Compound; Space group; Case; Theory; Result
Hf2Zr2NbS10; P3m1; -; r²SCAN; density of states within about 0.4 eV of the Fermi level 0.202 states/eV per atom
Al2Au4ScCa; R-3m, #166; point defect Sc_Ca⁰, 32-atom cell; DFT-LDA; density of states within about 0.4 eV of the Fermi level 0.416 states/eV per atom
Al3Ir2Mn; P4/mmm, #123; point defect Ge_Al (8-fold site), 1 in 12; DFT-LDA; "density of states within about 0.4 eV of the Fermi level 0.363 states/eV per atom; spin polarisation near the Fermi level -18.57 %; net spin moment of the cell 9.033 μB; largest spin moment on one atom 2.220 μB"
Hf4Pt4Zn3Cd; P-1; -; GGA-PBEsol; "density of states within about 0.4 eV of the Fermi level 0.415 states/eV per atom; energy of mixing from HfPtZn and HfPtCd in the Cmcm structure 9.229 meV/atom"